| Compound | Space group | System | Method | Remark | Result |
|---|---|---|---|---|---|
| 4H-silver | - | - | PBEsol | doubtful | DOS near EF (about ±0.4 eV) 0.275 states/eV per atom |
| CuRh2N2Cl2 | R3m, rhombohedral | - | AM05 | - | DOS near EF (about ±0.4 eV) 0.432 states/eV per atom |
| PtCuAl4 | Cmme, orthorhombic | substitutional indium on the aluminum site (In_Al) (next to 11 Al and 4 Pt), 1 out of 24 | PBE | - | DOS near EF (about ±0.4 eV) 0.380 states/eV per atom |
| Cu4Al3 | R-3m | - | PBEsol | - | DOS near EF (about ±0.4 eV) 0.319 states/eV per atom |
| NbWSe4 | P-6m2, hexagonal | substitutional chlorine on the selenium site (Cl_Se) (next to 3 Nb), 1 out of 16 | vdW-DF2 | - | DOS near EF (about ±0.4 eV) 0.318 states/eV per atom |
| HfZrSe2Te2 | P2/m, monoclinic | substitutional antimony on the tellurium site (Sb_Te), 12.5% Sb-doped | PBE+D3(BJ) | - | DOS near EF (about ±0.4 eV) 0.292 states/eV per atom |
| PtSTe | P3m1, trigonal | substitutional antimony on the tellurium site (Sb_Te), 1 out of 9 | PBEsol | - | DOS near EF (about ±0.4 eV) 0.262 states/eV per atom |
| Nb2CP MAX phase | - | substitutional scandium on the niobium site (Sc_Nb), 1 out of 16 | rev-vdW-DF2 | - | DOS near EF (about ±0.4 eV) 0.311 states/eV per atom |
| HfWMo2SeTe7 | Pm, monoclinic | - | r2SCAN | - | DOS near EF (about ±0.4 eV) 0.294 states/eV per atom |
| InSbTe3 | R3m, rhombohedral | substitutional bromine on the tellurium site (Br_Te) (next to 3 Sb), 4.76% Br-doped | LDA | - | DOS near EF (about ±0.4 eV) 0.277 states/eV per atom |
| PtTe2 | P-3m1 | - | PBEsol | doubtful | DOS near EF (about ±0.4 eV) 0.379 states/eV per atom |
| Ta3WN4 | P-6m2 | Bi substituting for Ta (site 2 of 2), 1 in 12 | AM05 | - | DOS near EF (about ±0.4 eV) 0.249 states/eV per atom |
| WTi5C6 | C2/m, monoclinic | - | LDA | - | DOS near EF (about ±0.4 eV) 0.274 states/eV per atom |
| Nb6AsP5 | Imm2, orthorhombic | - | PBE | - | DOS near EF (about ±0.4 eV) 0.268 states/eV per atom |
| Li5TiNAs2 | P4/mmm, tetragonal | substitutional vanadium on the titanium site, 1 out of 4 | r2SCAN | - | DOS near EF (about ±0.4 eV) 0.134 states/eV per atom; spin polarisation in the vicinity of the Fermi level 21.21 %; total spin magnetic moment of the cell 1.276 μB; maximum atom-resolved spin moment 0.869 μB |
| NbSn2 | Fddd | - | r2SCAN | - | DOS near EF (about ±0.4 eV) 0.481 states/eV per atom |